DFT results

formula & space group & system & functional & calculated widest gap in the density of states around EF [eV] & calculated E_LUMO − E_HOMO [eV] \\
\hline
AgAuAl2O4 & P-6m2 & point defect V_Au^{0}, cell size N_atoms = 32 & PBEsol+D3(BJ) & 1.082 & 0.000 \\
LiSrP & P4/nmm & point defect V_Li^{0}, cell size N_atoms = 24 & HSE & 1.579 & 0.000 \\